Computed values

4H-silicon carbide, (F$_{C}$ + V$_{C}$) complex, 4H polytype, charge +2, spin 1/2, on the quasi-cubic site of C and the quasi-cubic site of C, about C1 symmetry, nucleus: C with 4 Si at 1.87 to 2.04 Å, 3.4 Å from the atom with the most spin, mean of 2 alike | HSE06 | isotropic ¹³C hyperfine coupling a: 36.6 MHz | axial ¹³C hyperfine coupling b (A∥ = a + 2b): 4.20 MHz | net spin on the atom (in its Voronoi cell): 0.045 electrons | net s spin on the atom (in its PAW sphere): 0.006 electrons | net p spin on the atom (in its PAW sphere): 0.024 electrons
C [Fd-3m], Cl on C's site, charge -2, spin 1/2, about Cs symmetry, nucleus: C with 4 C at 1.54 to 1.56 Å, 2.55 Å from the atom with the most spin, mean of 2 alike | DD-PBE0 on HSE06 geometries | isotropic ¹³C hyperfine coupling a: 11.5 MHz | axial ¹³C hyperfine coupling b (A∥ = a + 2b): 1.03 MHz | net spin on the atom (in its Voronoi cell): 0.009 electrons